DFT results

| Formula | Space group | Functional | ΔEf [eV atom⁻¹] |
|---|---|---|---|
| tetragonal KPb2Mg2V3O12 | I41/acd | r2SCAN+U | -2.41 |
| rhombohedral KBiTi2O6 | R3 | r2SCAN | -2.64 |